Crystal	Symmetry	System	Functional	Remark	Result
ZrTaSe2Te2	P-3m1	at 1.5 GPa	optB86b-vdW	-	density of states within about 0.2 eV of the Fermi energy 0.487 states/eV per atom
HfZnGa	P63/mmc	-	DFT (PBEsol)	-	density of states within about 0.2 eV of the Fermi energy 0.353 states/eV per atom; Voigt–Reuss–Hill shear modulus 85.63 GPa; Young's modulus E in the Hill approximation 210.4 GPa; single-crystal elastic constant C11 240.9 GPa; single-crystal elastic constant C12 66.15 GPa; single-crystal elastic constant C13 89.81 GPa
Na4SnP2	R-3m	-	r²SCAN+rVV10	-	density of states within about 0.2 eV of the Fermi energy 0.389 states/eV per atom
YLi2Ga2	I4/mmm	-	MS-PBEl	-	density of states within about 0.2 eV of the Fermi energy 0.454 states/eV per atom
Au2Ag3	R-3m	on the lattice of Pt2Ag3	DFT (PBEsol)	-	density of states within about 0.2 eV of the Fermi energy 0.255 states/eV per atom
TaPt2Ni	I4/mmm	-	DFT (PBEsol)	-	density of states within about 0.2 eV of the Fermi energy 0.415 states/eV per atom; Fermi-surface average of v_F 4.902 10⁵ m/s; Voigt–Reuss–Hill shear modulus 125.8 GPa; Young's modulus E in the Hill approximation 328.4 GPa; ΔE relative to Pmmn 12.38 meV/atom; Poisson's ratio (Voigt–Reuss–Hill average) 0.306
bismuth-IV	-	+4.5% uniaxial strain along [001], other dimensions held	DFT (r2SCAN)	doubtful	density of states within about 0.2 eV of the Fermi energy 0.577 states/eV per atom
Ag2Pt2Ga	Immm	-	mBEEF	-	density of states within about 0.2 eV of the Fermi energy 0.228 states/eV per atom
MoIr3	P63/mmc	-	revTPSS	-	density of states within about 0.2 eV of the Fermi energy 0.587 states/eV per atom
IrNiCu2	C2/m	-	hybrid DFT (HSE06)	-	density of states within about 0.2 eV of the Fermi energy 0.349 states/eV per atom; Fermi-surface average of v_F 5.982 10⁵ m/s
GeSi6C	Amm2	+0.75% uniaxial strain along [001]	DFT (PBEsol)	-	density of states within about 0.2 eV of the Fermi energy 0.127 states/eV per atom; energy difference ΔE with respect to the unstrained lattice 0.278 meV/atom; uniaxial tensile stress (negative in compression) 0.815 GPa
TiMoS2Se2	P3m1	-	rVV10	-	density of states within about 0.2 eV of the Fermi energy 0.322 states/eV per atom
Sc2FeVO6	R3	-2.4% biaxial strain in the (0001) plane	DFT (PBEsol)	doubtful	density of states within about 0.2 eV of the Fermi energy 0.365 states/eV per atom; spin polarization around the Fermi energy -100 %; largest on-site spin moment 3.399 Bohr magnetons; energy difference ΔE with respect to the unstrained lattice 13.93 meV/atom; average in-plane stress (tensile positive) -8.992 GPa
TaNb3AsP3	Cm	-3% biaxial strain in the (001) plane	DFT (r2SCAN)	-	density of states within about 0.2 eV of the Fermi energy 0.122 states/eV per atom; energy difference ΔE with respect to the unstrained lattice 31.08 meV/atom; average in-plane stress (tensile positive) -10.40 GPa
Ti2VS2Se4	P3m1	-	rev-vdW-DF2	-	density of states within about 0.2 eV of the Fermi energy 0.406 states/eV per atom; spin polarization around the Fermi energy -38.74 %; largest on-site spin moment 0.684 Bohr magnetons
Pt3Rh3Al2	Pmmm	on the lattice of Pt3Cu3Al2	DFT (r2SCAN)	-	density of states within about 0.2 eV of the Fermi energy 0.726 states/eV per atom
Zr4AlCdC2	P-6m2	-	DFT (r2SCAN)	-	density of states within about 0.2 eV of the Fermi energy 0.507 states/eV per atom
TiSe (titanium monoselenide)	P-6m2	on the lattice of ZrSe	DFT (PBEsol)	-	density of states within about 0.2 eV of the Fermi energy 0.307 states/eV per atom; Fermi-surface average of v_F 1.902 10⁵ m/s; Voigt–Reuss–Hill shear modulus 55.83 GPa; Young's modulus E in the Hill approximation 125.8 GPa; single-crystal elastic constant C11 113.3 GPa; single-crystal elastic constant C12 20.52 GPa
ZrFeRu4	F-43m	-	DFT (PBEsol)	-	density of states within about 0.2 eV of the Fermi energy 1.226 states/eV per atom; spin polarization around the Fermi energy -3.64 %; largest on-site spin moment 3.102 Bohr magnetons
LaCoIr	Imma	at 10 GPa	DFT (r2SCAN)	-	density of states within about 0.2 eV of the Fermi energy 0.824 states/eV per atom
WTi2Al3	Amm2	-	rSCAN	-	density of states within about 0.2 eV of the Fermi energy 0.633 states/eV per atom
Ca3Ag2Sn	P4/mmm	on the lattice of Ca3Ag2Ga	hybrid DFT (HSE06)	-	density of states within about 0.2 eV of the Fermi energy 0.403 states/eV per atom
TaNb2C	Cmmm	-	vdW-DF-C09	-	density of states within about 0.2 eV of the Fermi energy 0.544 states/eV per atom; Fermi-surface average of v_F 3.977 10⁵ m/s
TlMnOSe	P4/nmm	-	DFT (r2SCAN)	-	density of states within about 0.2 eV of the Fermi energy 0.474 states/eV per atom; spin polarization around the Fermi energy 81.57 %; largest on-site spin moment 4.098 Bohr magnetons
HfTi2N	Cmc21	-	AM05	-	density of states within about 0.2 eV of the Fermi energy 0.704 states/eV per atom
RuNi3Al4	P4/mmm	-	DFT (PBEsol)	-	density of states within about 0.2 eV of the Fermi energy 0.357 states/eV per atom; Voigt–Reuss–Hill shear modulus 97.18 GPa; Young's modulus E in the Hill approximation 248.1 GPa; single-crystal elastic constant C11 273.4 GPa; single-crystal elastic constant C12 134.7 GPa; single-crystal elastic constant C13 145.8 GPa
Ni4Cu3Zn	I4/mmm	-0.8% biaxial strain in the (100) plane	WC	doubtful: the average over energy may be far from the value at the Fermi level itself, and can even change the other way	density of states within about 0.2 eV of the Fermi energy 1.238 states/eV per atom
SnSe	I4/mmm	-	hybrid DFT (HSE06)	-	density of states within about 0.2 eV of the Fermi energy 0.041 states/eV per atom
VRe	Imma	-	DFT (PBEsol)	-	density of states within about 0.2 eV of the Fermi energy 0.541 states/eV per atom; Fermi-surface average of v_F 5.703 10⁵ m/s
Hf2WAl2Ga	C2/m	+6.75% shear strain between [001] and [010]	DFT (r2SCAN)	-	density of states within about 0.2 eV of the Fermi energy 0.564 states/eV per atom; energy difference ΔE with respect to the unstrained lattice 22.62 meV/atom; stress in shear 6.168 GPa
Mn2AgAl3	P4/mmm	-	SCAN+rVV10	-	density of states within about 0.2 eV of the Fermi energy 0.416 states/eV per atom; spin polarization around the Fermi energy -29.34 %; largest on-site spin moment 2.574 Bohr magnetons
Sc3Li4	I4/mmm	-	HSE03	-	density of states within about 0.2 eV of the Fermi energy 0.768 states/eV per atom